Computed values

OH-terminated α-cristobalite SiO2(101) with 4.9 single Si-OH groups per nm², band of the O-H stretch of hydrogen-bonded OH bonded to Si (one mode per cell) at the reacting site after the step O-MoOCl3* + NH3 → O-MoOCl2(NH2)* + HCl (earlier: MoOCl4 binds at O-H and loses Cl as HCl), slab model with a cell area of 1.6 nm² by PBEsol (remark: not checked against measurements; the product may have lower forms; rough, from few k-points) -> infrared intensity (per cell, summed over both in-plane directions) 1200 km/mol
otherwise hydrogen-saturated 2×1 silicon (001) surface, band of the rock of GeH3 bonded to Sn (2 modes per cell) at the reacting site after the step Ge2H6(g) → GeH3* + GeH3* (at the two atoms of one dimer (bare Si and bare Sn)), slab model with a cell area of 2.4 nm² by r²SCAN+rVV10 (remark: not checked against measurements; the product may have lower forms) -> infrared intensity (per cell, field normal to the surface) 0.1 km/mol